the second transition state in the aqueous cleavage of the Ta-O bond of TaO(OH)2-OTaO(OH)2 (a cluster model of Ta2O5) by H2PO4⁻ (3 further explicit waters, etchant at 1 mol/L, a path on which the metal first binds the new group; at this point: H transfer) was studied in ωB97M-V/SMD//B3LYP-D4, where its Wiberg bond index of the Ta–O bond to the leaving group equals 0.66. Within ωB97M-V/SMD//B3LYP-D4, the first intermediate for cleavage by aqueous F⁻ of the Ta–O bond joining TaO(OH)2 to OTaO(OH)2 in a Ta2O5 cluster model (6 further explicit waters, etchant at 1 mol/L, a path on which the metal first binds the new group; at this point: with the bond whole and a new group other than water on the metal) is found to have a Wiberg bond index of the Ta–O bond to the leaving group of 0.73, a partial charge on the central Ta from IAO population analysis of 2.01 e, a leaving-oxygen IAO charge of -0.81 e and a Wiberg bond order (WBO) of the new tantalum–fluorine bond of 0.57.